We ran B3LYP-D4/C-PCM on the first intermediate in the aqueous cleavage of the Si-O bond of Si(OSiH3)2(NH2)-OSiH3 (a cluster model of silicon oxynitride) by HF with H3O⁺ (3 further explicit waters, etchant at 1 mol/L, its parts already together, associative path; at this point: adduct) and found that its Si(central)–O(leaving) bond length is 1.668 angstrom, its length of the new Si-F bond is 1.725 angstrom and its angle between the newly bound group and the leaving group at the reaction center is 91 °.

We ran optB88-vdW//rev-vdW-DF2 on CH2C(CH)N* dissociation to CH2CCH* and N* on NiSi(010) with mixed Ni/Si termination (indexed with b < a < c) (remark: not checked against measurements) and found that its ΔrE for separately adsorbed species is -0.89 eV.